Simulation summary

## Si(111), with one Cl on each top Si atom, then modified (Cl replaced by F: 0.9 per nm²), recoil ejection of F from the surface, kick along the outward normal to the F atom, which has 1 F-Si bond to the surface and lies 0.46 Å below the highest atom, 1.15 nm² cell at 0 K
DFT (r2SCAN) results
remark: this method missed its lab check on differences between elements' cohesive energies
frozen-atom removal energy (to take neutral F far away with every atom frozen): 5.73 eV

## reconstructed variant of OH-bearing amorphous InGaZnO4, recoil ejection of H from the surface, H knocked outward at 0° to the surface normal, no atom higher, 1 H-O bond to the substrate, 1.16 nm² supercell at 0 K
RPBE on r2SCAN geometries results
remark: not checked against measurements; a learned potential made the glass
frozen-atom removal energy (to take neutral H far away with every atom frozen): 4.94 eV

## pristine Cu(111) after an uptake of 1.5 H atoms nm⁻², recoil ejection of H from the surface, outward normal impulse on an outermost hydrogen atom bound to the surface via 3 copper neighbors, 0.66 nm² simulation cell at 0 K
PBEsol on r2SCAN geometries results
remark: the same calculation in r2SCAN missed its lab check on differences between elements' cohesive energies
frozen-atom removal energy (to take neutral H far away with every atom frozen): 2.72 eV

## hydroxylated monoclinic HfO2(001), with 7.6 bridging OH per nm², then modified (OH replaced by Cl: 0.9 per nm²), recoil ejection of Cl from the surface, outward normal impulse on an outermost chlorine atom bound to the surface via 2 hafnium neighbors, 1.06 nm² simulation cell at 0 K
r2SCAN+rVV10 on r2SCAN geometries results
remark: not checked against measurements
frozen-atom removal energy (to take neutral Cl far away with every atom frozen): 5.48 eV

## Si0.5Ge0.5(100)-(2×1), with one H on each dimer atom, then modified (added O: 6.5 per nm²), recoil ejection of O from the surface, kick along the outward normal to the O atom, which has 2 O-Si bonds to the surface and lies 1.21 Å below the highest atom, 1.22 nm² cell at 0 K
DFT (r2SCAN) results
remark: not checked against measurements
frozen-atom removal energy (to take neutral O far away with every atom frozen): 9.05 eV

## fluorinated α-Al2O3(1-102) (terminal F 8.2 nm⁻², bridging F 8.2 nm⁻²), recoil ejection of AlF3 from the surface, outward kick normal to the surface on all of AlF3 including shared ligands, 3 Al-O and 4 F-Al bonds to the surface, Al 1.57 Å below the highest atom, A = 1.22 nm², T = 0 K
r2SCAN+rVV10 on r2SCAN geometries results
remark: not checked against measurements
frozen-atom removal energy (to take neutral AlF3 far away with every atom frozen): 11.79 eV

## initially bare Ge(100), with buckled dimers (p(2×2)), then modified (added F: 3.1 per nm²), recoil ejection of F from the surface, kick along the outward normal to the F atom, which has 1 F-Ge bond to the surface and is outermost, 1.28 nm² cell at 0 K
HSE06 on r2SCAN geometries results
remark: the same calculation in r2SCAN missed its lab check on differences between elements' cohesive energies
frozen-atom removal energy (to take neutral F far away with every atom frozen): 4.61 eV

## uncovered TiC(100) substrate, recoil ejection of Ti from the surface, outward normal impulse on the titanium atom, bound to the surface via 5 carbon neighbors and recessed 0.10 Å from the highest atom, 0.75 nm² simulation cell at 0 K
DFT (r2SCAN) results
remark: not checked against measurements; the free atom's calculated spin isn't the real one's
frozen-atom removal energy (to take neutral Ti far away with every atom frozen): 13.46 eV

## pristine W(110) after an uptake of 28.3 F atoms nm⁻², recoil ejection of F from the surface, F knocked outward at 0° to the surface normal, no atom higher, 1 F-W bond to the substrate, 0.85 nm² supercell at 0 K
RPBE on r2SCAN geometries results
remark: the same calculation in r2SCAN missed its lab check on differences between elements' cohesive energies
frozen-atom removal energy (to take neutral F far away with every atom frozen): 6.19 eV

## H/TiN(100) at a coverage of 1.4 atoms/nm² on the initially bare surface, recoil ejection of TiH from the surface, whole TiH group kicked along the outward surface normal, 5 Ti–N bonds to the surface, group's Ti atom 1.75 Å below the topmost atom, 0.71 nm² cell, 0 K
RPBE on r2SCAN geometries results
remark: not checked against measurements
frozen-atom removal energy (to take neutral TiH far away with every atom frozen): 7.83 eV

## initially bare cubic TaN(100), then modified (N replaced by O: 10.4 per nm²), recoil ejection of O from the surface, outward normal impulse on an outermost oxygen atom bound to the surface via 2 tantalum neighbors, 0.77 nm² simulation cell at 0 K
DFT (r2SCAN) results
remark: not checked against measurements
frozen-atom removal energy (to take neutral O far away with every atom frozen): 8.72 eV